Simulation summary

β-ZrF4(100), ligand transfer F* + CH3COCl → Cl* + CH3COF, which hands Cl to a top Zr atom (originally bonded to 6 F), 1.54 nm² cell / transition-state theory on RPBE//r2SCAN+rVV10 (remark: r2SCAN+rVV10 missed its lab check on barriers; a higher saddle may lie on the way; a lower path may exist) / base-10 logarithm of the forward rate per unoccupied site in s⁻¹, from the gas at 1 Torr, 150 °C: -9.6 / base-10 logarithm of the forward rate per unoccupied site in s⁻¹, from the gas at 1 Torr, 250 °C: -7.7 / base-10 logarithm of the forward rate per unoccupied site in s⁻¹, from the gas at 1 Torr, 350 °C: -6.4
clean Ge(001)-(2×1) surface, reaction GeH3SiH3(g) → GeH3* + SiH3* (dissociative adsorption; the two halves go to facing atoms of two dimer rows) at whichever two nearby dimer atoms give the lowest path (bare Ge and bare Ge), 2.56 nm² cell / transition-state theory on RPBE//r2SCAN+rVV10 (remark: r2SCAN+rVV10 missed its lab check on barriers) / log10 of the rate in s⁻¹ per unoccupied site for gas-phase reactant at 1 Torr crossing the barrier at 300 °C: -7.7 / log10 of the rate in s⁻¹ per unoccupied site for gas-phase reactant at 1 Torr crossing the barrier at 400 °C: -6.3 / log10 of the rate in s⁻¹ per unoccupied site for gas-phase reactant at 1 Torr crossing the barrier at 500 °C: -5.3